Computed values

Compound & Space group & System & Theory & Result \\
\hline
Cd2OS & I-42d & - & HSE06 with spin-orbit coupling where it matters, at 300 K & density-of-states mass of the holes in HSE06 1.26 mₑ \\
tetragonal Ag$_{2}$ZnSiTe$_{4}$ & I-4 & carriers: holes & HSE06 with spin-orbit coupling where it matters, at 300 K & density-of-states mass of the holes in HSE06 0.41 mₑ \\
tetragonal AgZn$_{2}$GaSe$_{4}$ & I-42m & - & HSE06 with spin-orbit coupling where it matters, at 300 K & density-of-states mass of the holes in HSE06 0.80 mₑ \\
orthorhombic PbZrO$_{3}$ & Amm2 & - & HSE06 with spin-orbit coupling where it matters, at 300 K & density-of-states mass of the holes in HSE06 0.67 mₑ \\
monoclinic ordered CdSiAs$_{1.5}$P$_{0.5}$ & C2 & - & HSE06 with spin-orbit coupling where it matters, at 300 K & density-of-states mass of the holes in HSE06 0.33 mₑ \\
tetragonal BeCdSi$_{2}$P$_{4}$ & I-4 & - & HSE06 with spin-orbit coupling where it matters, at 300 K & density-of-states mass of the holes in HSE06 0.69 mₑ \\
monoclinic ordered CdSiAs$_{0.5}$P$_{1.5}$ & C2 & - & HSE06 with spin-orbit coupling where it matters, at 300 K & density-of-states mass of the holes in HSE06 0.40 mₑ \\
rhombohedral NaYS$_{2}$ & R-3m & - & HSE06 with spin-orbit coupling where it matters, at 300 K & density-of-states mass of the holes in HSE06 1.26 mₑ \\
monoclinic In$_{3}$AsP$_{2}$ & Cc & - & HSE06 with spin-orbit coupling where it matters, at 300 K & density-of-states mass of the holes in HSE06 0.66 mₑ \\
monoclinic PbTi$_{3}$O$_{7}$ & P2$_{1}$/m & - & HSE06 with spin-orbit coupling where it matters, at 300 K & density-of-states mass of the holes in HSE06 4.46 mₑ; density-of-states mass of the electrons in HSE06 6.84 mₑ \\
trigonal Ca$_{3}$N$_{2}$ & P-3m1 & - & hybrid DFT (HSE06) & density-of-states mass of the holes in HSE06 10.03 mₑ; complexity factor of the holes in HSE06 7.2; hole mass in HSE06, in the lightest direction 2.43 mₑ; hole mass in HSE06, in the heaviest direction 3.46 mₑ; least vertical distance from the holes' band to the next, near its edge, in HSE06 0.04 eV; assured complexity factor of the holes in HSE06 4.4 \\
Zn5Se4S & P3m1 & - & HSE06 with spin-orbit coupling where it matters, at 300 K & density-of-states mass of the holes in HSE06 0.60 mₑ \\
tetragonal S$_{4}$N$_{2}$ & P4$_{2}$nm & - & HSE06 with spin-orbit coupling where it matters, at 300 K & density-of-states mass of the holes in HSE06 16.24 mₑ; density-of-states mass of the electrons in HSE06 1.48 mₑ \\
tetradymite-type Sb2Te2Se & R-3m & - & HSE06 with spin-orbit coupling where it matters, at 300 K & density-of-states mass of the holes in HSE06 0.06 mₑ \\
orthorhombic Ag$_{3}$PSe$_{4}$ & Pmn2$_{1}$ & - & HSE06 with spin-orbit coupling where it matters, at 300 K & density-of-states mass of the holes in HSE06 2.30 mₑ; density-of-states mass of the electrons in HSE06 0.20 mₑ \\
rhombohedral AuSiP & R3m & - & HSE06 with spin-orbit coupling where it matters, at 300 K & density-of-states mass of the holes in HSE06 7.11 mₑ \\
orthorhombic Sr$_{2}$Zn$_{3}$O$_{5}$ & Immm & - & HSE06 with spin-orbit coupling where it matters, at 300 K & density-of-states mass of the holes in HSE06 4.05 mₑ; density-of-states mass of the electrons in HSE06 0.34 mₑ \\